Simulation summary

Q: What does HSE06 give for the ScPtAl (001) surface (Pnma) (film 3.8 angstroms in thickness)?
A: The work function is 3.13 eV.

Task: estimate the r²SCAN+SOC result for a neutral interstitial carbon atom (C_i) in TiTaPt2Al4 (Pmm2) (32 atoms/cell).
Answer: DOS near E_F (about ±0.4 eV) 0.518 states/eV per atom

Q: What does r2SCAN give for a thin film exposing the (010) face of BaSi2 (thickness ≈ 8 Å, La substituted for the outermost Ba)?
A: The DOS near E_F (about ±0.2 eV) is 0.328 states/eV per atom.

Task: estimate the rVV10 result for a two-dimensional structure of BiSF (Pnma) (3-layer).
Answer: calculated smallest direct gap 1.816 eV

Q: What does r²SCAN+D3(BJ) give for a two-dimensional structure of TaMoS4 (Pmma) (2-layer)?
A: The energy of cleavage is 0.49 J m⁻².

Task: estimate the r2SCAN result for a neutral strontium monovacancy (V_Sr) in SrRuAgP (P4/nmm) (32-atom supercell, referenced to the pure elements).
Answer: defect formation energy 2.45 eV

Q: What does r²SCAN+rVV10 give for the (101) surface of Ti4FeRh (P4/mmm) (5.7 Å film)?
A: The DOS near E_F (about ±0.2 eV) is 0.949 states/eV per atom.

Q: What does r²SCAN+rVV10 give for Bi3GaS3TeSe2 (Pm)?
A: The hole conductivity effective mass (directional harmonic mean) is 0.593 m_e and the mixing energy relative to Bi3GaS3Te3 and Bi3GaS3Se3 in the Pm structure is 4.653 meV atom⁻¹.

Task: estimate the r2SCAN result for La5Ag4Cu (P4/mmm).
Answer: DOS near E_F (about ±0.2 eV) 0.881 states/eV per atom

Q: What does PBEsol give for the (0001) surface of Ba3CrN3 (P63/m) (13.5 Å film)?
A: The DOS near E_F (about ±0.2 eV) is 0.280 states/eV per atom.

Task: estimate the MS0 result for the (11-20) surface of Mg3Hf2 (R-3m) (9.5 Å film).
Answer: DOS near E_F (about ±0.2 eV) 0.746 states/eV per atom

Task: estimate the PBEsol result for the YGeBi (001) surface (Cmcm) (film 10.4 angstroms in thickness).
Answer: surface energy per unit area 0.78 J m⁻²

Task: estimate the r2SCAN result for a hafnium-on-aluminum substitution (Hf_Al) (11-fold site) in Cu2Al3 (P-3m1) (1 in every 27 substituted).
Answer: DOS near E_F (about ±0.4 eV) 0.267 states/eV per atom

Q: What does PBEsol+DMFT give for MnSn2 (I4/mcm)?
A: The largest lasting magnetic moment of any d shell in the paramagnetic regime is 2.179 μ_B and the max. d-shell μ_inst is 2.757 μ_B.

Q: What does rVV10 give for a molybdenum-on-bismuth substitution (Mo_Bi) in skippenite (Bi2Se2Te) (R-3m) (1 in every 14 substituted)?
A: The total magnetic moment per cell is 3 μ_B and the highest spin magnetic moment among all atomic sites is 2.112 μ_B.

Task: estimate the rVV10 result for the U2Ir2Sn (100) surface (P4/mbm) (film 11.4 angstroms in thickness).
Answer: DOS near E_F (about ±0.2 eV) 1.982 states/eV per atom, spin polarisation of the electronic states near the Fermi level 63.30 % and highest spin magnetic moment among all atomic sites 2.135 μ_B

Task: estimate the r2SCAN result for neutral antisite boron on the gallium sublattice (B_Ga) in GaB2NAs2 (P3m1) (54-atom supercell, referenced to the pure elements).
Answer: defect formation energy 1.99 eV

Q: What does rVV10 give for PtSTe (C2/m)?
A: The DOS near E_F (about ±0.4 eV) is 0.315 states/eV per atom.

Task: estimate the vdW-DF-cx result for a thin film exposing the (100) face of Rb2CdF2Cl2 (roughly 9 angstroms thick, using the ordered phase's crystallographic axes, outermost cadmium atoms replaced by copper).
Answer: highest spin magnetic moment among all atomic sites 0.117 μ_B

Task: estimate the PBEsol result for BeZnSnGeP4 (I-4).
Answer: elastic stiffness constant C33 132.1 GPa, elastic stiffness constant C44 63.31 GPa, highest Γ-point phonon frequency of the simulation cell 550.5 cm^-1, mixing energy relative to Be2SnGeP4 and Zn2SnGeP4 in the I-4 structure 15.73 meV atom⁻¹, Poisson's ratio ν_H in the Hill approximation 0.244 and v_L (polycrystal) 5.997 km s⁻¹

Task: estimate the r²SCAN+D3(BJ) result for a sulfur-on-oxygen substitution (S_O) (site 3 of 3) in Sr2InSbO6 (P21/c) (1 in every 24 substituted).
Answer: substitutional energy 3.65 eV

Task: estimate the SevenNet-0 (machine-learned potential) result for a neutral iodine monovacancy (V_I) in Ac3O4I (P4/mmm) (32-atom supercell, referenced to the pure elements).
Answer: defect formation energy 1.91 eV

Q: What does HSE06 give for the (11-20) surface of Mg2CdZnTe4 (R3m) (4.5 Å film)?
A: The calculated smallest direct gap is 3.286 eV.

Task: estimate the TASK result for the (100) surface of SrCl4 (P-1) (5.1 Å film).
Answer: IP 8.05 eV